Compound, Space group, System, Method, Result
Cd4S3Te, P3m1, "(0001)-plane biaxial strain: -3.6%, cell clamped out of plane", DFT (r2SCAN), "energy relative to the unstrained cell 31.34 meV/atom; mean in-plane stress, positive in tension -5.122 GPa"
YFe3, R-3m, -0.8% equibiaxial strain in (0001), SevenNet-l3i5 (machine-learned potential), "energy relative to the unstrained cell 0.939 meV/atom; mean in-plane stress, positive in tension -1.220 GPa"
germylene, P43212, shear strain of +1.12% between the [100] and [001] directions, rev-vdW-DF2, energy relative to the unstrained cell 0.053 meV/atom; shear stress 0.099 GPa
Pb2SSe, Pmm2, [010] axis strained uniaxially by +1%, DFT-PBE, "energy relative to the unstrained cell 0.921 meV/atom; uniaxial stress, positive in tension 1.054 GPa"